phase III potassium nitrate | DFT (r2SCAN) (remark: signs depend on the cell's orientation) | piezoelectric stress coefficient (e15) 0.09 C/m² | piezoelectric stress coefficient (e22) 0.03 C/m² | piezoelectric stress coefficient (e31) -0.05 C/m² | piezoelectric stress coefficient (e33) -0.29 C/m²